Computed values

We ran r2SCAN on Sc2CuC2 (C2/m) (uniaxially strained by -2% along [001]) and found that its maximum first-shell Sc–neighbour separation r_max is 2.436 Å and its mean transverse normal strain is 0.610 %.
We ran r2SCAN on Sc3Se2S2 (C2/m) (uniaxially strained by +2% along [010]) and found that its maximum first-shell Sc–neighbour separation r_max is 2.803 Å and its mean transverse normal strain is -0.519 %.
When Y5ScSb6 (C2/m) (biaxial ε_∥ = -0.75%, (001) plane) is calculated with r2SCAN, the maximum first-shell Sc–neighbour separation r_max is 3.010 Å and the strain component in the direction normal to (001) is 0.666 %.
When Sc3GaAl2N6 (Cm) (uniaxially strained by -0.8% along [001]) is calculated with r2SCAN, the maximum first-shell Sc–neighbour separation r_max is 2.461 Å and the mean transverse normal strain is 0.188 %.